{"compound": "ZnNi3B4O10", "space_group": "P1", "method": "r2SCAN+U shifted to the HSE06 gap", "onset of direct absorption at 1 per μm [eV]": 5.39, "theoretical onset above band gap [eV]": 0.07, "onset of direct absorption at 10 per μm [eV]": 5.86, "direct absorption at 589 nm [per μm]": 0.00, "efficiency of an ideal solar cell 0.5 μm thick by direct absorption [%]": 0.0}
{"compound": "Er5(BO3)2F9", "space_group": "C2/c", "method": "r²SCAN", "electron density of states mass [m_e]": 0.95, "effective density of conduction states at 300 K [per cm³]": 2.3e+19, "distance to the next conduction band [eV]": 0.36, "hole mass [m_e]": 6.5, "hole density of states mass [m_e]": 12, "effective density of valence states at 300 K [per cm³]": 1e+21}
{"compound": "Ca2Pt3Y", "space_group": "Cmmm", "method": "r²SCAN", "reflectance (450 nm) [%]": 53, "reflectance (550 nm) [%]": 66, "reflectance (633 nm) [%]": 72, "reflectance (650 nm) [%]": 72}
{"compound": "LiFeW2O8", "space_group": "C2/c", "method": "HSE06", "theoretical least direct gap [eV]": 3.73, "theoretical band gap with spin-orbit coupling [eV]": 3.71}